DFT results

With r2SCAN, we obtain for a (1 1 0) slab of ZrAu (P4/nmm) (12.4 Å slab) a surface energy of 1.52 J m-2.

With HSE12, we obtain for CrIn₂SbO₈ (Cmmm) a calculated max. energy gap near EF of 1.787 eV, a calculated energy gap between occupied and unoccupied states of 1.787 eV and a largest single-site spin moment (m_max) of 1.361 μ_B.